| Formula | Space group | System | Functional | Remark | Result | experiment |
|---|---|---|---|---|---|---|
| Sn3PbO8 | Pm | +2% biaxial strain in the (001) plane | CAM-B3LYP | - | strong optical absorption onset E_onset at 10 μm⁻¹ 5.486 eV; reflectance at 589 nm 10.09 %; refractive index at 589 nm 1.931; optical extinction coefficient at a wavelength of 589 nm 0.000; refractive index at 193 nm 2.269; optical extinction coefficient at a wavelength of 193 nm 0.450 | - |
| orthorhombic germanium monosulfide | Pnma, No. 62 | sheared by +5.4% between the [010] and [001] axes | HLE16 | - | strong optical absorption onset E_onset at 10 μm⁻¹ 2.469 eV; reflectance at 589 nm 31.71 %; refractive index at 589 nm 3.577; refractive index at 193 nm 1.580; optical extinction coefficient at a wavelength of 193 nm 2.580 | unstrained GeS (Pnma): refractive index 3.267 (at 589 nm) |
| MgCd2HgS4 | I-42m, No. 121 | +1.6% uniaxial deformation along [100] | revTPSS | - | strong optical absorption onset E_onset at 10 μm⁻¹ 2.747 eV; reflectance at 589 nm 20.92 %; refractive index at 589 nm 2.657; optical extinction coefficient at a wavelength of 589 nm 0.257; refractive index at 193 nm 2.164; optical extinction coefficient at a wavelength of 193 nm 1.597 | - |
| YScC3N6 | Cm, No. 8 | - | HSE06 | - | strong optical absorption onset E_onset at 10 μm⁻¹ 4.288 eV; reflectance at 589 nm 14.51 %; refractive index at 589 nm 2.231; optical extinction coefficient at a wavelength of 589 nm 0.000; refractive index at 193 nm 2.186; optical extinction coefficient at a wavelength of 193 nm 1.291 | - |
| SrO (strontium oxide) | P6_3/mmc, No. 194 | - | WC | - | strong optical absorption onset E_onset at 10 μm⁻¹ 3.742 eV; reflectance at 589 nm 12.83 %; refractive index at 589 nm 2.116; optical extinction coefficient at a wavelength of 589 nm 0.000; refractive index at 193 nm 2.014; optical extinction coefficient at a wavelength of 193 nm 0.511 | SrO (Fm-3m): refractive index 1.87 (average index) |
| Ga8P4As3Sb | P3m1, No. 156 | - | MS0 | - | strong optical absorption onset E_onset at 10 μm⁻¹ 2.525 eV; reflectance at 589 nm 33.63 %; refractive index at 589 nm 3.749; optical extinction coefficient at a wavelength of 589 nm 0.203; refractive index at 193 nm 1.407; optical extinction coefficient at a wavelength of 193 nm 2.809 | - |
| Sr2CrTaO6 | P4/mcc, No. 124 | - | HSE06 | not the ground state | strong optical absorption onset E_onset at 10 μm⁻¹ 4.758 eV; reflectance at 589 nm 12.92 %; refractive index at 589 nm 2.122; optical extinction coefficient at a wavelength of 589 nm 0.000; refractive index at 193 nm 2.494; optical extinction coefficient at a wavelength of 193 nm 0.652 | - |
| Sc3FeO6 | Cmc2_1, No. 36 | - | HSE06 | not the ground state | strong optical absorption onset E_onset at 10 μm⁻¹ 4.865 eV; reflectance at 589 nm 12.57 %; refractive index at 589 nm 2.099; optical extinction coefficient at a wavelength of 589 nm 0.000; refractive index at 193 nm 2.389; optical extinction coefficient at a wavelength of 193 nm 0.651 | - |